First-principles data

We ran r2SCAN+rVV10 on an isolated Pd adatom at a close-packed step edge of Mo(110) (remark: this method missed its lab check on barriers; the slab's magnetism may be an artefact) and found that its upper-terrace diffusion barrier (hopping) is 0.476 eV, its step-edge diffusion barrier (hopping along the step's foot) is 0.337 eV, its interlayer hopping barrier E$_a$, upper step edge → lower terrace is 0.803 eV, its E$_{ES}$ (hopping), descent saddle relative to terrace saddle is 0.497 eV, its activation energy for step descent via the exchange mechanism, starting at the upper edge is 1.088 eV and its ESB for descent by exchange (descent transition state relative to terrace transition state) is 0.782 eV.

We ran HSE06 ΔSCF on r2SCAN geometries on a hydroxyl's O at an O vacancy holding two H (charge +2) in amorphous indium gallium zinc oxide with an atomic ratio of In:Ga:Zn = 3:1:1 (remark: a learned potential made the glass; some sites include a lasting rearrangement of the glass) and found that its O 1s binding energy shift scatter (1σ, 8 sites) is 0.47 eV.

When vacancy-compensated Ga-doped zinc-blende ZnO (Ga on 4.17% and vacancies on 2.08% of cation sites) (stress-free, one quasi-random Zn45Ga2O48 cell) is calculated with r2SCAN meta-GGA, the cell parameter a is 4.551 Å.

We ran rev-vdW-DF2 on CH$_3$O adsorbed on the Ru(10$\bar{1}$5) surface with 1.8 preadsorbed acetylacetonate ligands per nm² (1.69 nm² cell, acac: acetylacetonate) and found that its minimum adsorbate–surface O–Ru distance is 2.06 Å, its C–H bond length in the adsorbate is 1.10 Å and its C–O bond length in the adsorbate is 1.44 Å.

When an O atom (bonded to 2 In and 2 Zn; 3.40 Å from the defect) at an O vacancy (charge +2; the missing O was bonded to 1 In and 3 Zn; nearest metals Zn at 2.2 Å, In at 2.3 Å, Zn at 2.3 Å, Zn at 2.9 Å and Zn at 3.7 Å) in amorphous indium gallium zinc oxide with an atomic ratio of In:Ga:Zn = 5:1:6 is calculated with LAK on r2SCAN geometries (remark: such values missed their lab check; a learned potential made the glass; includes a lasting rearrangement of the glass), the electric quadrupole coupling constant C_Q of the O-17 nucleus is 2.28 MHz.

When an ordered monolayer of the alcohol C12H26O (R-OH → RO* + ½ H2, R = dodecyl) on unmodified RuAl (110) surface (3.99 molecules per nm², 1 per cell) is calculated with r2SCAN+rVV10 on rev-vdW-DF2 geometries (remark: this kind of calculation missed its lab check; r2SCAN+rVV10's magnetism here may be an artefact; such changes were mostly too negative), the work-function modification Δϕ due to the coating is -1.99 eV.

When vacancy-assisted Mg migration in RhSi in No. 62 (on Si's site, paired with a vacancy of Si, axes b < a < c) is calculated with optB86b-vdW on r2SCAN geometries (remark: the same calculation in r2SCAN missed its lab check), the diffusion activation energy at constant vacancy concentration is 0.75 eV.

We ran LAK on r2SCAN geometries on an O atom (bonded to 2 In and 2 Ga; 3.35 Å from the defect) at an O vacancy (charge +2; the missing O was bonded to 1 In, 1 Ga and 2 Zn; nearest metals In at 2.2 Å, Zn at 2.3 Å, Ga at 2.5 Å, Zn at 2.6 Å and In at 3.6 Å) in amorphous In-Ga-Zn oxide (In:Ga:Zn = 3:2:1) (remark: such values missed their lab check; a learned potential made the glass; includes a lasting rearrangement of the glass) and found that its electric quadrupole coupling constant C_Q of the O-17 nucleus is 2.87 MHz.

When the gas-phase dissociative ionization e⁻ + SiCl3(NEt2) → SiCl3 + NEt2⁺ (rearranged) + 2 e⁻ is calculated with CCSD(T)//ωB97X-D3(BJ) (remark: not checked against measurements), the reaction threshold energy from thermochemistry at 0 K is 9.38 eV.

We ran rev-vdW-DF2//r2SCAN+rVV10 on the reaction F* + H* → HF(g) (recombinative desorption) at the two atoms of one dimer (Ge-F and Ge-H) on Ge(001)-(2×1), bare except at the reaction site (2.56 nm² cell) (remark: not checked against measurements) and found that its energy of reaction to the separated products is 1.24 eV, its ΔE$_r$ to the adsorbed product state, prior to desorption is 1.05 eV and its energy required to desorb the gaseous product is 0.19 eV.

We ran RPBE on r2SCAN geometries on one impact of a neutral 25 eV Ar atom on GaN(0001) at an Cl coverage of 3/4 relative to the outermost Ga atoms (incident along the normal, aimed at a point 0.1 Å from the middle of the widest gap between the top atoms, on a line that passes 0.89 Å from Ga 0.1 Å below the top and 0.96 Å from N 0.7 Å below the top, slab at 0 K, at the moment of the greatest force on the projectile) (remark: not checked against measurements; one trajectory, not a mean) and found that its P.E. w.r.t. the resting slab and a non-interacting projectile is 13.52 eV.

We ran DFT (PBEsol) on the band of the bend of OH bonded to Ga and In (the higher in wavenumber of 2 such; one mode per cell) at the reacting site before the step O-SiH3* + H2O → O-SiH2(OH)* + H2 (earlier: SiH3(NiPr2) binds at O-H and loses NiPr2 as HNiPr2) on amorphous InGaZnO4 with 6.9 OH per nm² (1.2 nm² cell) (remark: not checked against measurements; one small patch, and a learned potential made the glass) and found that its integrated IR absorption intensity per cell, polarised along the surface normal is 4.2 km/mol.

When the reaction Si-O + HCl → Si-Cl + H-O of one molecule with one Si-O bond in La$_2$Si$_2$O$_7$ glass (at one 1.66 Å bond picked as typical, with the attacked Si bonded to 4 O, and the leaving O to 2 Si at an angle of 118° to the bond) is calculated with r2SCAN+rVV10 (remark: a learned potential made the glass), the theoretical band gap at Γ of the host cell before the molecule is added is 4.90 eV.

We ran RPBE//r2SCAN+rVV10 on the etch step (*O)3SiF + HF(g) → (*O)2SiF2 + *OH (HF breaking the Si-O back bond, with a neighbouring group of the surface as the proton's relay) on (101) α-cristobalite SiO$_2$ bearing 4.9 NH$_2$ groups per nm² (1.63 nm² cell) (remark: not checked against measurements; the surface is metastable, as it has a lower form) and found that its pre-reaction adsorption energy (negative = favorable) is -0.43 eV, its reaction energy from separated reactants to product is 0.00 eV and its product energy relative to the separated reactants at the best site found is -0.11 eV.

We ran r2SCAN molecular dynamics on one impact of a neutral 50 eV Ar atom on free sheet of graphene (incident at 75° from the normal, on a line that passes 1.77 Å from C at the top and 1.39 Å from C at the top, slab at 0 K, depths below the host's highest atom, negative above it) (remark: one trajectory, not a mean) and found that its potential energy gained by the system at time 25.9 fs is 0.61 eV, its potential energy gained by the system at time 30.1 fs is 0.91 eV, its potential energy gained by the system at time 50.7 fs is 3.13 eV, its potential energy gained by the system at time 69.2 fs is 2.73 eV, its potential energy gained by the system at time 91.2 fs is 1.83 eV and its potential energy gained by the system at time 113.1 fs is 1.92 eV.

We ran HSE06 hybrid DFT on Al-site Ir in ordered Sc$_{0.125}$Al$_{0.875}$N in No. 8 (an ordered alloy, on the 2a site with 4 N neighbours at a mean 1.91 Å) and found that its nearest-neighbor Ir-N distance (charge state -4) is 2.15 Å and its off-center displacement of Ir (charge state -4) is 0.68 Å.

We ran r2SCAN on HSE06 geometries on Al-site Ni in wurtzite AlN in No. 186 (charge -2, spin 1/2, about Cs symmetry, nucleus: N with 3 Al at 1.81 to 1.83 Å and 1 Ni at 2.07 Å, 2.07 Å from the atom with the most spin, mean of 2 alike) and found that its N↑ − N↓ in the atom's Voronoi cell is 0.016 electrons.

We ran r2SCAN molecular dynamics on the recoil ejection of Ti from the surface of O-modified TiN(100) (N → 2 O, 8.4 per nm²), initially bare (kick along the outward normal to the Ti atom, which has 4 Ti-O bonds to the surface and lies 0.61 Å below the highest atom, 0.71 nm² cell at 0 K) (remark: not checked against measurements; the free atom's calculated spin isn't the real one's) and found that its energy threshold for recoil-induced ejection (E$_{thr}$) is 15.1 eV and its threshold recoil energy divided by the unrelaxed removal energy is 1.00.

When a shorted Hf$_{0.5}$Zr$_{0.5}$O$_2$-based FeCAP (Pca21 phase, (111) orientation) with Pt(111) electrodes (6 cation planes thick, ordered alloy, fcc Pt strained to fit the film, abrupt single-domain model, polarization counted from cubic fluorite, with 1 O removed for each outermost cation at its top interface, polarized toward the top interface) is calculated with r2SCAN+rVV10 (remark: not checked against measurements; an electrode reconstructed; the film became polar in the plane at an interface; an electrode reconstructed in the reference capacitor; includes any change in the interface's reconstruction), the O extraction energy from the stoichiometric interface (μ$_O$ from O$_2$ at 0 K, no correction applied) is 3.66 eV per O removed.

We ran DD-r2SCAN on N on O's site in bixbyite In2O3 in Ia-3 (net spin 2 μB at charge +3 and 1 μB at charge +2) and found that its (3+/2+) defect level above the top of the valence band is 1.79 eV and its (3+/2+) defect level below the bottom of the conduction band is 1.73 eV.

We ran HISS on a dangling bond on a Ga atom bonded to three N, with O added, near the interface of Si$_3$N$_4$ on the polar orientations of Al$_{0.25}$Ga$_{0.75}$N (0.6 Å into the Al0.25Ga0.75N from interface 1, the metal face, (0001), of Al0.25Ga0.75N against Si3N4) (remark: one site in one model; shallow levels aren't counted; a lower structure may be missing; the passivant also bonds to other atoms) and found that its q (E$_{VBM}$ ≤ E$_F$ ≤ E$_{CBM}$, Al$_{0.25}$Ga$_{0.75}$N) is -1 e.

When the etch step (*Si)(*SiH)2Si• + Br2(g) → (*Si)(*SiH)2SiBr + Br(g) (the dangling bond taking Br from Br2) on Si(110), with one H on each top Si atom (1.25 nm² cell) is calculated with HSE06-D3(BJ)//r2SCAN+rVV10 with a CCSD(T) cluster correction (remark: this method missed its lab check on barriers; no saddle was found; semilocal DFT tends to lower or remove radicals' barriers), the effective barrier (largest energy rise from an earlier to a later state along the pathway, including desorption) is 0.27 eV.

When the reaction Si-O + H2 → Si-H + H-O of one molecule with one Si-O bond in amorphous Al2SiO5 (at one 1.57 Å bond picked for a low transition state, with the attacked Si bonded to 4 O, and the leaving O to 1 Si and 1 Al at an angle of 147° to the bond) is calculated with PBE0-D3(BJ) on r2SCAN+rVV10 geometries (remark: the same calculation in r2SCAN+rVV10 missed its lab check on reaction energies; a learned potential made the glass; the search is unsure in glasses with a metal; the attacked bond doesn't fully break), the energy change on reaction, starting from the free gas and the gas-free glass (negative when favoured) is 0.79 eV.

We ran DD-PBE0 on HSE06 geometries on Al-site Zr next to Al-site Hf in alpha-Al$_2$O$_3$ (charge +1, spin 1/2, about C3 symmetry) and found that its net unpaired spin on all aluminum atoms combined is 0.02 electrons, its net unpaired spin on all hafnium atoms combined is 0.24 electrons, its net unpaired spin on all oxygen atoms combined is 0.29 electrons and its net unpaired spin on all zirconium atoms combined is 0.45 electrons.